Computed values

With DFT-r2SCAN, we obtain for CoAl3 (space group P4/mmm) (+1.6% biaxial strain in the (001) plane) a relative change in the (001) interplanar spacing of -1.651 %.
Calculations on ScCu2 (space group I4/mmm) ((001)-plane biaxial strain: -1.6%) with DFT-PBE yield a relative change in the (001) interplanar spacing of 1.597 %.
Calculations on β-elemental tantalum (space group P4_2/mnm) ((001)-plane biaxial strain: +0.5%) with DFT-PBE yield a relative change in the (001) interplanar spacing of -0.483 %.
Calculations on ordered Hf0.4Zr0.6O2 (space group I4/mmm) ((001)-plane biaxial strain: -1%) with DFT-PBE yield a relative change in the (001) interplanar spacing of 0.367 %.
With DFT-PBEsol, we obtain for barium ferroniobate (Ba2FeNbO6) (space group P4/mmm) ((001)-plane biaxial strain: -2%) a relative change in the (001) interplanar spacing of 2.238 %.
Calculations on La2RuAlO6 (space group I4/m) ((001)-plane biaxial strain: +1%) with DFT-PBEsol yield a relative change in the (001) interplanar spacing of -0.761 %.
With DFT-PBEsol, we obtain for Pb4SnSe5 (space group I4/mmm) ((001)-plane biaxial strain: -1.5%) a relative change in the (001) interplanar spacing of 0.242 %.
Calculations on lithium hexafluoroplatinate(IV) (Li2PtF6) (space group P4_2/mnm) ((001)-plane biaxial strain: +2%) with DFT-PBEsol yield a relative change in the (001) interplanar spacing of -1.122 %.
With DFT-PBEsol, we obtain for Ba2ZrPbO6 (space group I4/m) ((001)-plane biaxial strain: -0.8%) a relative change in the (001) interplanar spacing of 0.580 %.
Calculations on Mg2Cu5 (space group I4/mmm) ((001)-plane biaxial strain: +3%) with DFT-PBE yield a relative change in the (001) interplanar spacing of -3.873 %.
With DFT-r2SCAN, we obtain for Mo2N (space group I41/amd) (+1% biaxial strain in the (001) plane) a relative change in the (001) interplanar spacing of -1.047 %.
With DFT-PBEsol, we obtain for In2Fe2CSe (space group P4mm) (-1.6% biaxial strain in the (001) plane) a relative change in the (001) interplanar spacing of 1.671 %.
With DFT-PBEsol, we obtain for VNbCN (space group P4/mmm) ((001)-plane biaxial strain: +1.2%) a relative change in the (001) interplanar spacing of -0.509 %.
Calculations on TiNiCuAl (space group P4mm) ((001)-plane biaxial strain: -1.2%) with DFT-PBE yield a relative change in the (001) interplanar spacing of 1.702 %.
With DFT-PBEsol, we obtain for SrMnCoAs2 (space group I-4m2) ((001)-plane biaxial strain: +0.8%) a relative change in the (001) interplanar spacing of -3.111 %.
Calculations on Sr2TiRuO6 (space group I4/m) ((001)-plane biaxial strain: +0.8%) with DFT-PBEsol (remark: doubtful) yield a relative change in the (001) interplanar spacing of -0.479 %.
Calculations on BaSrIrO4 (space group I4mm) ((001)-plane biaxial strain: +1.2%) with DFT-PBEsol yield a relative change in the (001) interplanar spacing of -0.663 %.
With DFT-PBE, we obtain for K3RbSeTe4 (space group Imm2) ((001)-plane biaxial strain: -0.5%) a relative change in the (001) interplanar spacing of 0.253 %.
Calculations on MnO (space group I-4m2) (-1.5% biaxial strain in the (001) plane) with DFT (LDA) yield a relative change in the (001) interplanar spacing of 2.445 %.
With DFT-PBEsol, we obtain for NaCuS (space group P4/nmm) ((001)-plane biaxial strain: +3%) a relative change in the (001) interplanar spacing of -2.545 %.
With DFT-r2SCAN, we obtain for RuCuAl4 (space group P4/mmm) ((001)-plane biaxial strain: -1%) a relative change in the (001) interplanar spacing of 0.466 %.
Calculations on ZrO2 (space group P42/nmc) (-2% biaxial strain in the (001) plane) with DFT-PBE yield a relative change in the (001) interplanar spacing of 0.974 %.
Calculations on tungstia (WO3) (space group P-42_1m) ((001)-plane biaxial strain: -0.75%) with DFT-PBE yield a relative change in the (001) interplanar spacing of 1.090 %.
With DFT-PBEsol, we obtain for rutile vanadium(IV) oxide ((001)-plane biaxial strain: +2%) a relative change in the (001) interplanar spacing of -1.422 %.